Simulation summary

[DFT-r2SCAN] amorphous In-Ga-Zn oxide (In:Ga:Zn = 3:1:1), O atom (bonded to 4 In; 3.44 Å from the defect) at interstitial H (charge -1; as a hydroxyl; nearest metals In at 2.5 Å, In at 2.6 Å, In at 2.7 Å, Zn at 2.8 Å and In at 2.8 Å) (remark: not checked against measurements; a learned potential made the glass; metals trap two of the electrons, and in HSE06 such forms are almost never as stable as charge +1; includes a lasting rearrangement of the glass; without the cell's charged background, about 0.2 eV higher per unit of positive charge; with the core hole its sign may differ): initial-state O 1s core-level binding energy shift relative to the O average in the defect-free film = -0.04 eV, ΔE_B(O 1s, initial state) with respect to the same site in the defect-free cell = 0.17 eV
[DFT-PBEsol] (301)[010] STGB in C11b MoSi₂ (remark: not checked against measurements): work of separation per unit area = 4.09 J m⁻²
[DFT-PBEsol] hydrogen interstitial in an ruthenium(0001)/amorphous HfO₂/ruthenium(0001) stack, 3.2 Å inside the electrode from interface 1, 10.5×10¹³ per cm² (remark: one site in one model; not checked against measurements): ΔE_f at the gate-electrode Fermi level, H₂ molecules as reference = 0.01 eV
[HSE06 (partly with r2SCAN force constants) + T-matrix and Boltzmann transport] alpha-aluminum(III) oxide, substitutional P on the O site, charge -1, no free-carrier scattering, averaged over directions (remark: the same calculation in r2SCAN missed its lab check on dopants that give free carriers; the defect's scattering is probably a little low): κ_L at 300 K with 1 × 10¹⁷ defects/cm³ = 37.3 W m⁻¹ K⁻¹, lattice thermal conductivity κ_L (300 K, 1e18 defects/cm³) = 37.2 W m⁻¹ K⁻¹, lattice heat conductivity for 1 × 10¹⁹ defects per cubic centimeter at 300 K = 35.8 W m⁻¹ K⁻¹, lattice contribution to the thermal conductivity at 300 K with 1 × 10²⁰ defects per cm³ = 27.7 W m⁻¹ K⁻¹, κ_lat(300 K) at a defect concentration of 1×10²¹ cm⁻³ = 14.3 W m⁻¹ K⁻¹